DFT results

At the optB88-vdW//rev-vdW-DF2 level, CH2CH2OH adsorbed on Ru(0001) precovered with 2.9 CH2CHCH2 per nm² (1.02 nm² cell) (remark: the same calculation in rev-vdW-DF2 missed its lab check on clean surfaces) shows a formation energy referenced to gas-phase CH<sub>4</sub>, H<sub>2</sub>O and H<sub>2</sub> of 1.44 eV and an E<sub>ads</sub> − E<sub>ads</sub>(clean surface), positive if weaker of 0.22 eV.
At the r2SCAN+rVV10//rev-vdW-DF2 level, NH<sub>2</sub>NH adsorbed on the Ir(111) surface precovered with 2.9 × 10^14 CH<sub>2</sub>CHCH<sub>2</sub>/cm² (supercell area of 1.03 nm²) (remark: the same calculation in rev-vdW-DF2 missed its lab check on clean surfaces; the layer rearranges into a higher form than its reference, and a lower one may exist) shows a formation energy referenced to gas-phase NH<sub>3</sub> and H<sub>2</sub> of 0.88 eV and an E<sub>ads</sub> − E<sub>ads</sub>(clean surface), positive if weaker of 0.60 eV.
At the HSE06 level, interstitial O in amorphous InGaZnO4 (at a site where it rests at charge 0 as a peroxide ion, with O bonded to Ga at 1.95 Å, Ga at 2.16 Å, and O bonded to Zn at 1.99 Å, Ga at 2.03 Å, Fermi level at the conduction band minimum, against ½O2) (remark: a learned potential made the glass; not checked against measurements, and a related check on crystals missed; one site in one model; includes a lasting rearrangement of the glass) shows a formation energy of the defect in the -2 charge state of -0.77 eV.
At the optB88-vdW//rev-vdW-DF2 level, CHOH adsorbed on Rh(100) (remark: the same calculation in rev-vdW-DF2 missed its lab check) shows a formation energy referenced to gas-phase CH<sub>4</sub>, H<sub>2</sub>O and H<sub>2</sub> of 0.93 eV.
At the rev-vdW-DF2 level, adsorbed C2 on Al-terminated Ni<sub>2</sub>Al<sub>3</sub>(10-11) (remark: this method missed its lab check) shows a formation energy referenced to gas-phase CH<sub>4</sub> and H<sub>2</sub> of 3.47 eV.
According to HISS, interstitial Na near the interface of HfO2/SiO2 on Si(001) (model 2) (2.8 Å into the amorphous SiO2 from interface 3, the second interface of SiO2 with HfO2, bonded to 2 O at charge +1, Fermi level at the VBM of Si, against bcc Na) (remark: one site in one model; a hybrid's energy for a metal is a doubtful reference; not checked against measurements) has a formation energy, charge state +1 of -2.51 eV.
At the HSE06 level, interstitial H near the interface of HfO2 on Si(001) (0.8 Å into the amorphous HfO2 from interface 2, the lower (001) face of Si against HfO2, bonded to 1 O at charge +1, bonded to 2 Hf at charge -1, Fermi level at the VBM of Si, against H2 molecules) (remark: one site in one model; its depth differs with its charge; not checked against measurements) shows a formation energy, charge state -1 of 1.08 eV.
At the optB88-vdW//rev-vdW-DF2 level, Al(CH<sub>3</sub>)<sub>2</sub> adsorbed on the PF<sub>3</sub>-precovered (3.0 nm⁻²), Al/Rh-terminated RhAl(110) surface (supercell area of 1.01 nm²) (remark: the same calculation in rev-vdW-DF2 missed its lab check on clean surfaces) shows a formation energy referenced to solid Al and gas-phase CH<sub>4</sub> and H<sub>2</sub> of -0.28 eV and an E<sub>ads</sub> − E<sub>ads</sub>(clean surface), positive if weaker of -0.08 eV.
At the r2SCAN+rVV10//rev-vdW-DF2 level, CHC/D0_23-ZrAl<sub>3</sub>(110) (Al-terminated) (remark: the same calculation in rev-vdW-DF2 missed its lab check) shows a formation energy referenced to gas-phase CH<sub>4</sub> and H<sub>2</sub> of 3.44 eV.
According to r2SCAN, an N vacancy near the interface of SiO2 on GaN(1-100) (1.7 Å into the GaN from interface 1, at a site bonded to 4 Ga, Fermi level at the VBM of GaN, against N2 molecules) (remark: one site in one model; not checked against measurements) has a formation energy, charge state 0 of 3.66 eV and a formation energy, charge state -2 of 9.65 eV.
According to RPBE//rev-vdW-DF2, Ti(N(CH3)2)2Cl adsorbed on Si/Ti-terminated Ti5Si3(0001) (remark: the same calculation in rev-vdW-DF2 missed its lab check; the program warned about an electronic state) has a reaction energy of formation from solid titanium and the gases CH<sub>4</sub>, NH<sub>3</sub>, HCl and H<sub>2</sub> of 0.84 eV.
At the r2SCAN+rVV10//rev-vdW-DF2 level, SiH<sub>2</sub>CH<sub>3</sub> adsorbed on the CH<sub>2</sub>CHCH<sub>2</sub>-precovered (1.7 nm⁻²), Ni/Si-terminated NiSi(111) surface (supercell area of 1.16 nm²) (remark: the same calculation in rev-vdW-DF2 missed its lab check on clean surfaces) shows a formation energy referenced to gas-phase CH<sub>4</sub>, SiH<sub>4</sub> and H<sub>2</sub> of -0.77 eV and an E<sub>ads</sub> − E<sub>ads</sub>(clean surface), positive if weaker of 0.04 eV.
According to HSE06, fluorine interstitial (F_i) in a-In-Ga-Zn-O with In:Ga:Zn = 2:2:1 (mean over 3 sites with 2 In around the defect's anion, Fermi level at the conduction band minimum, against ½F2) (remark: a learned potential made the glass; not checked against measurements) has a formation energy of the defect in the -1 charge state of -3.16 eV.
According to RPBE//rev-vdW-DF2, CH<sub>3</sub>CHI(ads) on Mo(110) with an initial acetylacetonate coverage of 2.3 per nm² (1.75 nm² cell, acac: acetylacetonate) (remark: the same calculation in rev-vdW-DF2 missed its lab check on clean surfaces; an adsorbed state may be short-lived; the layer has a lower arrangement that the search missed) has a formation energy referenced to gas-phase CH<sub>4</sub>, HI and H<sub>2</sub> of 2.86 eV.
At the HSE06 level, N_O point defect close to the interface of amorphous SiO<sub>2</sub> on amorphous InGaZnO<sub>4</sub> (3.0 Å into the amorphous InGaZnO4 from interface 1, at a site bonded to 1 Ga + 1 In + 2 Zn, Fermi level at the VBM of amorphous InGaZnO4, against N2 molecules and O2 molecules) (remark: one site in one model; includes a wider rearrangement of the stack; an unsure charge correction; its depth differs with its charge; not checked against measurements) shows a formation energy, charge state +3 of -1.48 eV.
At the r2SCAN level, a Ga vacancy near the interface of an Al<sub>2</sub>O<sub>3</sub> layer on an In<sub>0.5</sub>Ga<sub>0.5</sub>As(110) substrate (1.0 Å into the In0.5Ga0.5As from interface 1, the upper (110) face of In0.5Ga0.5As against Al2O3, at a site bonded to 3 As + 1 O, Fermi level at the VBM of In0.5Ga0.5As, against α-Ga) (remark: one site in one model; includes a wider rearrangement of the stack; the carrier is trapped on other atoms nearby; not checked against measurements) shows a formation energy, charge state -2 of 2.82 eV.